AgTa0.25Sb0.75O3/PbSn0.25Ti0.75O3 on AgTa0.25Sb0.75O3(001) was studied in a dielectric-dependent hybrid + SOC, where its band offset VBM(first layer) − VBM(second layer) equals -0.607 eV, its calculated energy gap of the first layer equals 2.27 eV and its calculated energy gap of the second layer equals 2.56 eV. Within r2SCAN+rVV10 with HSE06 band edges, cubic Au (111)/HfO2 (011) (Pbca) (remark: this method failed a lab check: a barrier's change between two metals on one substrate) is found to have an n-type barrier height of 3.20 eV and a p-type barrier height of 2.81 eV. Experiment gives Au on HfO2 a Schottky barrier for electrons of 3.7 eV (film, internal photoemission). an amorphous Si0.7Er0.3O1.59N0.18/GaN gate stack was studied in r²SCAN (remark: a learned potential made the glass), where its ρ (insulator) equals 4.23 g/cm3 and its insulator ε∞ equals 2.75. Within r2SCAN+rVV10, cubic NiSi2 (111) on hexagonal WSe2 (0001) is found to have a closest atomic contact across the interface of 3.29 angstrom and a potential step due to the interface dipole of 0.228 eV. orthorhombic Pt2Ge3 (100) on tetragonal FeNi (100) was studied in r2SCAN+rVV10, where its separation work equals 3.64 J m-2, its closest atomic contact across the interface equals 2.28 angstrom and its contact potential across the interface equals 0.168 eV. Within r2SCAN+rVV10, I4/m Nb5Se4(100) on Fm-3m HgF2(111) is found to have a closest atomic contact across the interface of 1.96 angstrom and a potential step due to the interface dipole of -1.84 eV. Within r2SCAN+rVV10, Ta3Nb [P4/mmm] is found to have a V/N of 18 A^3/atom. The (112) surface of FeCoB2 [Pmc21] was studied in r²SCAN, where its E_surf equals 2.4 J m-2. Within r2SCAN+rVV10, F-43m CdSe(110) on P63/mmc MoTe2(0001) is found to have a separation work of 0.249 J m-2, a closest atomic contact across the interface of 3.57 angstrom and a potential step due to the interface dipole of 0.238 eV. Within a dielectric-dependent hybrid + SOC, the SrSn0.5Ti0.5O3/KTaO3 interface, (001) orientation, at the in-plane lattice constant of GdScO3 is found to have a band offset VBM(first layer) − VBM(second layer) of -0.115 eV, a calculated energy gap of the first layer of 5.21 eV and a calculated energy gap of the second layer of 3.80 eV. cubic Gd2Sn2O7 (110) on cubic InP (110) was studied in r2SCAN+rVV10, where its separation work equals 0.673 J m-2, its closest atomic contact across the interface equals 1.64 angstrom and its potential step due to the interface dipole equals -0.660 eV. R-3m Ba2NF(10-14) on Fm-3m Ar(100) was studied in r2SCAN+rVV10, where its separation work equals 0.129 J m-2, its closest atomic contact across the interface equals 3.45 angstrom and its potential step due to the interface dipole equals 0.364 eV. cubic TiC (100) on cubic Ca3PN (110) was studied in r2SCAN+rVV10, where its closest atomic contact across the interface equals 2.64 angstrom and its potential step due to the interface dipole equals 2.36 eV. the tetragonal MgGeP2 (110)/rhombohedral RbDyO2 (10-11) heterojunction was studied in r2SCAN+rVV10 with HSE06 band edges (remark: 4f levels left out), where its band offset VBM(film) − VBM(substrate) equals 2.69 eV and its band offset CBM(film) − CBM(substrate) equals -0.264 eV. P-421m BaTe3(100) on P63/mmc MoSe2(0001) was studied in r2SCAN+rVV10 with HSE06 band edges, where its band offset VBM(film) − VBM(substrate) equals -0.413 eV and its band offset CBM(film) − CBM(substrate) equals -0.432 eV. Within r2SCAN+rVV10 with HSE06 band edges, monoclinic CoGe (001)/hexagonal YCuO2 (10-10) (remark: this method failed a lab check: a barrier's change between two metals on one substrate) is found to have an n-type barrier height of 1.96 eV and a p-type barrier height of 1.97 eV.